Computed values

Task: estimate the r²SCAN result for Mn2RhS4 in C2/m.
Answer: principal component of the electric field gradient at the manganese site -1.31 ×10²¹ V/m², asymmetry parameter of the electric field gradient at Mn 0.08, Mn quadrupolar coupling magnitude 10.5 MHz, maximum manganese nuclear quadrupole resonance (NQR) frequency 3.14 MHz, principal component of the electric field gradient at the rhodium site -3.73 ×10²¹ V/m² and asymmetry parameter of the electric field gradient at Rh 0.15

Q: What does r2SCAN+rVV10 give for C8H12Br2O in P-1?
A: The principal component of the electric field gradient at the oxygen site is -18.0 ×10²¹ V/m², the asymmetry parameter of the electric field gradient at O is 0.97, the O quadrupolar coupling magnitude is 11.1 MHz and the maximum oxygen nuclear quadrupole resonance (NQR) frequency is 2.96 MHz.

Task: estimate the r²SCAN result for NbMoGaC in P63mc.
Answer: principal component of the electric field gradient at the niobium site 3.73 ×10²¹ V/m², asymmetry parameter of the electric field gradient at Nb 0.00, Nb quadrupolar coupling magnitude 28.9 MHz, maximum niobium nuclear quadrupole resonance (NQR) frequency 4.82 MHz, principal component of the electric field gradient at the molybdenum site -0.60 ×10²¹ V/m² and asymmetry parameter of the electric field gradient at Mo 0.00

Task: estimate the r2SCAN+rVV10 result for C16H14K2N6O5 in C2.
Answer: principal component of the electric field gradient at the potassium site 1.90 ×10²¹ V/m², asymmetry parameter of the electric field gradient at K 0.84, K quadrupolar coupling magnitude 2.77 MHz and maximum potassium nuclear quadrupole resonance (NQR) frequency 1.54 MHz

Task: estimate the r2SCAN+rVV10 result for Ba2LaAg5Se6 in C2/m.
Answer: principal component of the electric field gradient at the barium site -2.76 ×10²¹ V/m², asymmetry parameter of the electric field gradient at Ba 0.87, Ba quadrupolar coupling magnitude 15.7 MHz, maximum barium nuclear quadrupole resonance (NQR) frequency 8.81 MHz, principal component of the electric field gradient at the lanthanum site 3.33 ×10²¹ V/m² and asymmetry parameter of the electric field gradient at La 0.83

Task: estimate the r²SCAN result for La2Sc2Ge2H in I4/mmm.
Answer: principal component of the electric field gradient at the hydrogen site -0.51 ×10²¹ V/m², asymmetry parameter of the electric field gradient at H 0.00, H quadrupolar coupling magnitude 0.035 MHz and maximum hydrogen nuclear quadrupole resonance (NQR) frequency 0.026 MHz

Task: estimate the r²SCAN result for La3Co2Cu in P21/c.
Answer: principal component of the electric field gradient at the copper site -7.90 ×10²¹ V/m², asymmetry parameter of the electric field gradient at Cu 0.34, Cu quadrupolar coupling magnitude 42.0 MHz and maximum copper nuclear quadrupole resonance (NQR) frequency 21.4 MHz

Task: estimate the r²SCAN result for Pd4Pt3Ga in C2/m.
Answer: principal component of the electric field gradient at the gallium site -5.86 ×10²¹ V/m², asymmetry parameter of the electric field gradient at Ga 0.15, Ga quadrupolar coupling magnitude 24.2 MHz and maximum gallium nuclear quadrupole resonance (NQR) frequency 12.2 MHz